{"compound": "AlScN2", "space_group": "#156", "method": "PET-OMat-S+D3(BJ) (machine-learned potential)", "volume [Å³/atom]": 12.3}
{"compound": "Ge4TeS3Se4", "space_group": "#156", "system": "cell parameters taken from Pt4TeS3Se4", "method": "PBEsol", "mean distance to the nearest neighbour [Å]": 2.548, "mean distance from the Ge site to its 6 nearest neighbours [Å]": 2.588}
{"compound": "NbZrSr2O6", "space_group": "#123", "system": "under an applied pressure of 2 GPa", "method": "LDA", "volume [Å³/atom]": 13.1}
{"compound": "Ni4GeSi", "space_group": "#187", "method": "PBE", "density of states within about 0.2 eV of the Fermi level [states/eV per atom]": 0.578}